DFT results

formula; system; functional; remark; O K-edge absorption cross section at the 1st of 4 peaks [Mb]; absolute height of the 2nd of 4 peaks in the oxygen K-edge absorption spectrum [Mb]; O K-edge absorption cross section at the 3rd of 4 peaks [Mb]; O K-edge XAS intensity at the top of peak 4 of 4 (as a cross section) [Mb]
amorphous InGaZnO4; O atom (neighbours Zn at 1.90 Å (which has 4 O), Zn at 1.93 Å (5 O), In at 2.05 Å (5 O)), pristine, quenched model 3, 1 eV broadening, energies calibrated against the measured ZnO peak; LAK with a full core hole on r2SCAN geometries; "not checked against measurements; a learned potential made the glass"; 0.85; 0.80; 0.48; 0.48
In-Ga-Zn oxide (amorphous, 2:1:1 metal atomic ratio); O atom (neighbours Ga at 1.94 Å (which has 4 O), Zn at 2.06 Å (5 O), In at 2.07 Å (6 O), In at 2.23 Å (5 O)), pristine, quenched model 4, 1 eV broadening, energies calibrated against the measured ZnO peak; r2SCAN with a full core hole; "not checked against measurements; a learned potential made the glass"; 0.78; 0.82; 0.89; 0.36